Simulation summary

amorphous Si-O-C network in which 9% of the atoms are C and none are H (model stoichiometry Si42C10O64), one HF molecule, at one cell's bottleneck, in a ring of 8 Si, 2 C and 6 O atoms, centred 1.92 Å from the nearest atom of the undisturbed glass, closest contact H to O 1.54 Å by r²SCAN+rVV10 (remark: not checked against measurements; the glass is a bond-switching model; for the intact gas, which may also react with the glass) → barrier to permeation (highest point of the easiest path through the glass, relative to the free gas) 1.30 eV, barrier to diffusion (highest point of the easiest path through the glass, relative to the lowest site) 1.85 eV, zero-point correction to the barrier to permeation 0.09 eV
a-SiO2, one CH4 molecule, at one cell's bottleneck, in a ring of 9 Si and 9 O atoms, centred 2.59 Å from the nearest atom of the undisturbed glass, closest contact H to O 2.31 Å by rev-vdW-DF2 on r²SCAN+rVV10 geometries (remark: not checked against measurements; a learned potential made the glass) → barrier to permeation (highest point of the easiest path through the glass, relative to the free gas) 0.32 eV, barrier to diffusion (highest point of the easiest path through the glass, relative to the lowest site) 0.62 eV
phosphorus-doped oxide (PSG) with 1 P per 8 Si (Si32P4O74 cell), one HCl molecule, at one cell's bottleneck, in a ring of 8 Si and 8 O atoms, centred 2.17 Å from the nearest atom of the undisturbed glass, closest contact H to O 2.29 Å by PBE0-D3(BJ) on r²SCAN+rVV10 geometries (remark: not checked against measurements; the glass is a bond-switching model; for the intact gas, which may also react with the glass) → barrier to permeation (highest point of the easiest path through the glass, relative to the free gas) 1.13 eV, barrier to diffusion (highest point of the easiest path through the glass, relative to the lowest site) 1.58 eV
porous OSG (SiCOH) with CH3/Si = 2/3 (Si27C18O45H54 cell), one N2 molecule, at one cell's bottleneck, centred 2.56 Å from the nearest atom of the undisturbed glass, closest contact N to H 2.81 Å by r²SCAN+rVV10 (remark: not checked against measurements; the glass is a bond-switching model; a lower path may be missing; the top is approximate, as no saddle converged) → barrier to permeation (highest point of the easiest path through the glass, relative to the free gas) -0.12 eV, barrier to diffusion (highest point of the easiest path through the glass, relative to the lowest site) 0.12 eV, zero-point correction to the barrier to permeation 0.02 eV
amorphous SiOCN with 11% H (modelled as Si40O40N18C10H14), one Xe atom, at one cell's bottleneck, in a ring of 9 Si, 2 C, 4 N and 3 O atoms, centred 1.67 Å from the nearest atom of the undisturbed glass, closest contact Xe to H 2.48 Å by r²SCAN on r²SCAN+rVV10 geometries (remark: not checked against measurements; the glass is a bond-switching model) → barrier to permeation (highest point of the easiest path through the glass, relative to the free gas) 3.00 eV, barrier to diffusion (highest point of the easiest path through the glass, relative to the lowest site) 3.04 eV
organosilicate glass (SiCOH) with CH3/Si = 1/3 (Si30C10O55H30 model), one H2 molecule, at one cell's bottleneck, centred 2.27 Å from the nearest atom of the undisturbed glass, closest contact H to H 2.19 Å by r²SCAN+rVV10 (remark: not checked against measurements; the glass is a bond-switching model; the gas only turns or shifts at the saddle; the top is approximate, as no saddle converged) → barrier to permeation (highest point of the easiest path through the glass, relative to the free gas) 0.08 eV, barrier to diffusion (highest point of the easiest path through the glass, relative to the lowest site) 0.20 eV, zero-point correction to the barrier to permeation 0.09 eV
a-TiSi2O6, one H2 molecule by r²SCAN on r²SCAN+rVV10 geometries (remark: not checked against measurements; a learned potential made the glass) → barrier to permeation (highest point of the easiest path through the glass, relative to the free gas, median over 5 cells) 0.44 eV
amorphous Si44N62H26 (a model of SiN:H at 20 at.% H concentration), one NO molecule by r²SCAN+rVV10 (remark: not checked against measurements; the glass is a bond-switching model; the search can miss sites where the gas takes an electron or reacts; for the intact gas, which may also react with the glass; in some cells the gas is partly an ion, which semilocal DFT favours, or the gas reacts beyond the saddle, or some of the gas's spin passes to the glass) → barrier to permeation (highest point of the easiest path through the glass, relative to the free gas, median over 5 cells) 1.83 eV, barrier to permeation with zero-point energy (highest point of the easiest path through the glass, relative to the free gas, median over 5 cells) 1.90 eV
a-Al2SiO5, one H2O molecule, at one cell's bottleneck, in a ring of 3 Al, 4 Si and 7 O atoms, centred 1.45 Å from the nearest atom of the undisturbed glass, closest contact H to O 1.71 Å by rev-vdW-DF2 on r²SCAN+rVV10 geometries (remark: not checked against measurements; a learned potential made the glass; for the intact gas, which may also react with the glass) → barrier to permeation (highest point of the easiest path through the glass, relative to the free gas) 1.19 eV, barrier to diffusion (highest point of the easiest path through the glass, relative to the lowest site) 2.03 eV
hydrogen-containing amorphous carbon (36 at.% H, cell formula C96H54), one Ne atom, at one cell's bottleneck, in a ring of 27 C atoms, centred 1.46 Å from the nearest atom of the undisturbed glass, closest contact Ne to H 1.97 Å by PBE0-D3(BJ) on r²SCAN+rVV10 geometries (remark: not checked against measurements; the glass is a bond-switching model) → barrier to permeation (highest point of the easiest path through the glass, relative to the free gas) 0.89 eV, barrier to diffusion (highest point of the easiest path through the glass, relative to the lowest site) 0.84 eV
a-Al2O3, one Ar atom, at one cell's bottleneck, in a ring of 5 Al and 5 O atoms, centred 1.9 Å from the nearest atom of the undisturbed glass, closest contact Ar to Al 2.46 Å by r²SCAN+rVV10 (remark: not checked against measurements; a learned potential made the glass; bonds of the glass change) → barrier to permeation (highest point of the easiest path through the glass, relative to the free gas) 4.88 eV, barrier to diffusion (highest point of the easiest path through the glass, relative to the lowest site) 3.79 eV, zero-point correction to the barrier to permeation 0.04 eV
amorphous carbon-doped silicon oxide (SiCOH) with a methyl/Si molar ratio of unity (represented by Si22C22O33H66), one Xe atom by rev-vdW-DF2 on r²SCAN+rVV10 geometries (remark: not checked against measurements; the glass is a bond-switching model; in some cells what the saddle joins is unconfirmed, or the barrier is only a lower bound for its path, or one of the path's saddles is unconfirmed, so the barrier may be too low, or a lower path may be missing, or the top is approximate, as no saddle converged) → barrier to permeation (highest point of the easiest path through the glass, relative to the free gas, median over 5 cells) 0.52 eV, barrier to diffusion (highest point of the easiest path through the glass, relative to the lowest site, median over 5 cells) 0.61 eV